First-principles data

Within r2SCAN, In4Ga5 in I4/mmm, #139 is found to have a N(EF) of 0.35 per eV per atom.

Within r2SCAN, K3Na2RhF9 in C2/m, #12 is found to have a hole eff. mass (a direction) of 2.7 m_e and a hole effective mass along b of 6.8 m_e.

C2H4F7OSb in P2_1/c, #14 was studied in r²SCAN+rVV10, where its Bader volume averaged over Sb sites equals 8.2 Å³, its Bader volume averaged over H sites equals 5.0 Å³, its Bader volume averaged over C sites equals 7.3 Å³, its Bader volume averaged over O sites equals 13.2 Å³ and its Bader volume averaged over F sites equals 15.5 Å³.

Within r2SCAN, Pd2Ag3Au2 in C2/m, #12 is found to have a volume of 16.6 Å3/atom.

C14H9LaN2O10 in P-1 was studied in r²SCAN+rVV10, where its elastic constant C44 equals 33.4 GPa, its elastic constant C55 equals 21.6 GPa, its elastic constant C66 equals 12.6 GPa, its elastic constant C14 equals -5.5 GPa, its elastic constant C15 equals -9.1 GPa and its elastic constant C16 equals 5.9 GPa.

Within r2SCAN, Cr6Rh5Ir in Immm is found to have a Bader volume averaged over Cr sites of 10.3 Å³, a Bader volume averaged over Rh sites of 16.6 Å³ and a Bader volume averaged over Ir sites of 18.6 Å³.

AsOF in Pna2_1, #33 was studied in r²SCAN+rVV10, where its density-of-states mass of conduction electrons equals 2.3 m_e, its Nc at 300 K equals 8.7e+19 cm^-3, its energy separation to the next conduction band equals 0.00 eV, its hole effective mass mh* equals 1.8 m_e, its valence band DOS mass equals 2.1 m_e and its effective valence band density of states (300 K) equals 7.7e+19 cm^-3.

Ti3Ni2Zn3 in P-62m, #189 was studied in r2SCAN, where its spectral width of the hyperbolic regime equals 0.00 eV and its mean imaginary dielectric constant ε₂ due to interband transitions at wavelengths of 800 to 2500 nm equals 39.

Within r²SCAN+rVV10, RbAs in P2_12_12_1, #19 is found to have an elastic constant C44 of 6.8 GPa, an elastic constant C55 of 13.5 GPa and an elastic constant C66 of 4.6 GPa.

Within r²SCAN+rVV10, C12H11I2N2ORh in P-1, #2 is found to have a first-neighbor distance r(H–C) of 1.08 Å, a first-neighbor distance r(C–O) of 1.14 Å, a first-neighbor distance r(N–C) of 1.33 Å, a first-neighbor distance r(Rh–C) of 1.83 Å and a first-neighbor distance r(Rh–I) of 2.69 Å.

Within r2SCAN, Dy3CuGeS7 in P6_3, #173 is found to have a valence-band separation Ev1 − Ev2 of 0.00 eV.

Within HSE06, Tl2Ac2Ti3O10 in I4/mmm, #139 is found to have a computed direct band gap of 3.52 eV, a bandgap calculated with spin–orbit coupling (SOC) of 2.55 eV and a computed minimum direct band gap with spin-orbit coupling of 3.45 eV.

Within r2SCAN, Pd4PtAu7 in P-3m1, #164 is found to have a Pd 4d orbital occupancy per atom of 9.4, a band center ε_4d − EF of occupied Pd states of -2.09 eV, a Pt 5d orbital occupancy per atom of 9.0, a band center ε_5d − EF of occupied Pt states of -2.66 eV, an Au 5d orbital occupancy per atom of 9.7 and a band center ε_5d − EF of occupied Au states of -4.12 eV.

Within r2SCAN, Cs3(B12H12)Br in R-3m, #166 is found to have a first-neighbor distance r(B–H) of 1.20 Å, a first-neighbor distance r(Cs–H) of 3.11 Å and a first-neighbor distance r(H–Br) of 3.52 Å.

Within r2SCAN, HfVIr in Imma, #74 is found to have a real permittivity ε′ at 633 nm of 3.2 and an imaginary part of the dielectric function at 633 nm of 28.

Within r2SCAN, Zr6GeP2 in P-62m, #189 is found to have a first-neighbor distance r(Zr–Ge) of 2.68 Å and a first-neighbor distance r(Zr–P) of 2.71 Å.

wurtzite magnesium oxide in P6_3mc, #186 was studied in r2SCAN, where its magnitude of CQ(O) equals 0.121 MHz and its frequency of the uppermost O NQR line equals 0.036 MHz.

C17H13ClFNO3 in P-1, #2 was studied in r²SCAN+rVV10 shifted to the HSE06 gap, where its direct optical absorption onset E_onset at 1 μm⁻¹ equals 3.14 eV, its computed optical absorption onset relative to Eg equals 0.25 eV, its direct optical absorption onset E_onset at 10 μm⁻¹ equals 4.18 eV, its 589 nm absorption coefficient due to k-conserving transitions equals 0.00 per μm and its η_max of an ideal 0.5 μm thick solar cell (direct transitions only) equals 1.9 %.

RbTlS5 in Cm, #8 was studied in r²SCAN+rVV10, where its Bader volume averaged over Rb sites equals 27.8 Å³, its Bader volume averaged over Tl sites equals 33.2 Å³ and its Bader volume averaged over S sites equals 25.7 Å³.

Within r2SCAN, the 155Gd Mössbauer spectrum of GdScZn4 in P6/mmm, #191 is found to have a Gd isomer shift relative to the SmPd3 source of 0.44 mm/s, an e²qQ for Gd of -5.19 mm/s, an electric field gradient Vzz at Gd of -11.8 ×10²¹ V/m² and a (Vxx − Vyy)/Vzz at the Gd site of 0.00.

Within r²SCAN shifted to the HSE06 gap, TlAgZnF6 in P-31c is found to have a n(E ⊥ c) at 589 nm of 1.72 and a n (E ∥ c, λ = 589 nm) of 1.68.

Within r2SCAN, iron distannide in Fm-3m, #225 is found to have a volume-normalized absorption cross section of a small nanosphere in water (400–700 nm) of 9.5 μm²/μm³ and a volume-normalized absorption cross section of a small nanosphere in water (700–1350 nm) of 4.0 μm²/μm³.

Within r²SCAN+rVV10, Ba2CuAsO in P2_1/m, #11 is found to have a first-neighbor distance r(Cu–O) of 2.01 Å, a first-neighbor distance r(Cu–As) of 2.43 Å and a first-neighbor distance r(Ba–O) of 2.59 Å.

Within HSE06, Li4ScOsO6 in C2, #5 is found to have a computed electronic band gap of 2.79 eV.

Within r²SCAN+rVV10, C3H4CuN3S in P2_1/c, #14 is found to have a H 1s orbital occupancy per atom of 0.6, a hydrogen 1s band centre (filled states only, valence band top at zero) of -7.68 eV, a S 3p orbital occupancy per atom of 4.5 and a sulfur 3p band centre (filled states only, valence band top at zero) of -3.92 eV.

IrP4 in P2_1/c, #14 was studied in HSE06, where its bandgap calculated with spin–orbit coupling (SOC) equals 0.00 eV.

KFeSiO4 in P63 was studied in r²SCAN+U, where its CBM effective mass equals 26.00 m_e.

NaInNpS4 in Imma was studied in r²SCAN+rVV10 shifted to the HSE06 gap, where its long-wavelength refractive index equals 2.29, its electronic part of the relative permittivity (εel) equals 5.24, its RI at 589 nm equals 2.42, its static electronic birefringence equals 0.131, its birefringence value (Δn) at λ = 589 nm equals 0.176 and its direct optical absorption onset E_onset at 1 μm⁻¹ equals 2.64 eV.

Within r2SCAN, ordered Ba0.5Sr0.5ZrO3 in P4/mmm, #123 is found to have an electric field gradient Vzz at Ba of 0.45 ×10²¹ V/m², a (Vxx − Vyy)/Vzz at the Ba site of 0.00, a magnitude of CQ(Ba) of 2.58 MHz, a frequency of the uppermost Ba NQR line of 1.29 MHz, an electric field gradient Vzz at Sr of -0.189 ×10²¹ V/m² and a (Vxx − Vyy)/Vzz at the Sr site of 0.00.

Within r2SCAN, Zr4GaSnN2 in P-6m2 is found to have an absorptive part of the interband relative permittivity at 3 eV of 14 and an absorptive part of the interband relative permittivity at 5 eV of 7.5.

Within r2SCAN, ordered Rb1.5Na0.5BO3 in P-3m1, #164 is found to have a heat of formation of -1.99 eV per atom.

Within r²SCAN+rVV10 shifted to the HSE06 gap, In3AsSe2S in Pmn2_1, #31 is found to have a refractive index n along [100] at λ = 589 nm of 2.82, a refractive index along the b axis at 589 nm of 3.07 and a n (E ∥ c, λ = 589 nm) of 3.09.